Crystal & System & Theory & Remark & Isotropic ⁵⁵Mn hyperfine coupling a [MHz] & Axial ⁵⁵Mn hyperfine coupling b (A∥ = a + 2b) [MHz] \\
\hline
Si & complex formed by the Mn interstitial and a B substitutional, charge 0, spin 2, about Cs symmetry, nucleus: Mn with 1 B at 2.25 Å and 9 Si at 2.41 to 2.81 Å, part of the defect and with the most spin & HSE06 & transition-metal guests' couplings missed their lab check; the orbital term is left out, and may be large & -108 & -11.1 \\
ZnO & Mn substituting for Zn, charge +2, spin 3/2, about Cs symmetry, nucleus: Mn with 4 O at 1.77 to 1.82 Å, part of the defect and with the most spin & r2SCAN on HSE06 geometries & transition-metal guests' couplings missed their lab check; the orbital term is left out, and may be large & -96.9 & -24.6 \\